First-principles data

With DFT-PBEsol, we obtain for Nb₄Cu₈Al₃Ga (I4/mmm, no. 139) a formation energy of -0.1 eV/atom.
Calculations on Ta₂GaC (R3m, no. 160) with DFT-HSE06 (remark: doubtful: it includes the strain energy of another functional's geometry) yield a formation energy of -0.6 eV/atom.
Calculations on Nb₄W₂SiGe₃ (Amm2, no. 38) with rev-vdW-DF2 (remark: doubtful: it includes the strain energy of another functional's geometry) yield a formation energy of -0.2 eV/atom.
Calculations on Nb₂Mo₃ (R3̄m, no. 166) with rMS-RPBEl (remark: doubtful: it includes the strain energy of another functional's geometry) yield a formation energy of -0.1 eV/atom.
Calculations on Nb₄Mn₆SiGe (P3̄m1, no. 164) with DFT-HSE06 (remark: doubtful) yield a formation energy of 0.0 eV/atom.
Calculations on Sn₄PtS₁₀ (C2/m, no. 12) with rev-vdW-DF2 yield a formation energy of -0.5 eV/atom.
Calculations on Al₂MoO₆ (P4₂/mnm, no. 136) with LAK (remark: doubtful: it includes the strain energy of another functional's geometry) yield a formation energy of -2.8 eV/atom.
Calculations on HfZrTaTe₂Se₄ (Cm, no. 8) with r²SCAN+rVV10 yield a formation energy of -1.1 eV/atom.
Calculations on Nb4ZnSnC2 (P-6m2) with N12 (remark: doubtful: it includes the strain energy of another functional's geometry) yield a formation energy of -0.5 eV/atom.
Calculations on CaAsP2 (P-1) with rVV10 (remark: doubtful: it includes the strain energy of another functional's geometry) yield a formation energy of -0.6 eV/atom.
Calculations on Pd₈Zn₃P₂ (Cmmm, no. 65) with DFT-r2SCAN yield a formation energy of -0.5 eV/atom.
Calculations on Ge₂BiSb₃Te₈ (Pm, no. 6) with r²SCAN+rVV10 yield a formation energy of -0.1 eV/atom.
With MACE-MPA-0 (machine-learned potential), we obtain for Fe₅Co₃Ni₂ (C2/m, no. 12) a formation energy of 0.0 eV/atom.
With DFT-r2SCAN, we obtain for BaSr5ZrO8 (Immm) a formation energy of -3.2 eV/atom.
With DFT-r2SCAN, we obtain for Sc8C4Sb2AsP (Imm2) a formation energy of -1.0 eV/atom.
With DFT-PBEsol, we obtain for Hg₂Zn₂S₃Te (P3m1, no. 156) a formation energy of -0.4 eV/atom.
Calculations on TiNbVSn (F-43m) with DFT-r2SCAN (remark: doubtful) yield a formation energy of -0.3 eV/atom.
With SevenNet-0 (machine-learned potential), we obtain for Sr₂CeO₄ (Pbam, no. 55) a formation energy of -3.1 eV/atom.
Calculations on orthorhombic NiGe (Pnma, no. 62) with PET-OMat-S (machine-learned potential) yield a formation energy of -0.3 eV/atom.
Calculations on Y₅IrZn₄ (P4/mmm, no. 123) with DFT-HSE06 (remark: doubtful: it includes the strain energy of another functional's geometry) yield a formation energy of -0.5 eV/atom.
Experiment gives Hf2Si (I4/mcm) a formation enthalpy of -190 kJ/mol (298 K). With DFT-PBEsol, we obtain for Hf₂Si (I4/mcm, no. 140) a formation energy of -0.8 eV/atom.
Experiment gives Sr2SiO4 (P21/c) a formation enthalpy of -2329 kJ/mol (monoclinic). Calculations on β-Sr2SiO4 (P21/c) with PBEsol+D3(BJ) (remark: doubtful: it includes the strain energy of another functional's geometry) yield a formation energy of -3.3 eV/atom.
Calculations on Sr₂Ti₂AsSbOF₂ (I4mm, no. 107) with DFT-HSE06 (remark: doubtful: it includes the strain energy of another functional's geometry) yield a formation energy of -2.4 eV/atom.
Calculations on W₄S₃Te₅ (Cm, no. 8) with optPBE-vdW (remark: doubtful: it includes the strain energy of another functional's geometry) yield a formation energy of -0.3 eV/atom.
With rVV10, we obtain for Te₂AsPS (C2/m, no. 12) a formation energy of 0.0 eV/atom.
Calculations on Y₂Cu₃Al₂ (C2/m, no. 12) with DFT-PBEsol yield a formation energy of -0.4 eV/atom.
With LAK, we obtain for ScInN₂ (Pmc2₁, no. 26) (remark: doubtful: it includes the strain energy of another functional's geometry) a formation energy of -1.0 eV/atom.
With vdW-DF2, we obtain for Rb₂Co₂NiS₄ (Fmmm, no. 69) (remark: doubtful: it includes the strain energy of another functional's geometry) a formation energy of -0.8 eV/atom.
Calculations on Sc2NiAl4Ge2 (I4/mmm) with DFT-PBEsol yield a formation energy of -0.6 eV/atom.
Calculations on LuBiO₂ (R3̄m, no. 166) with vdW-DF-cx yield a formation energy of -2.5 eV/atom.
Calculations on Au₄Ga₃Sn₃ (P3m1, no. 156) with DFT (LDA) yield a formation energy of -0.2 eV/atom.
Calculations on ZrNbFe₂Co₂ (Imm2, no. 44) with DFT-PBEsol yield a formation energy of -0.2 eV/atom.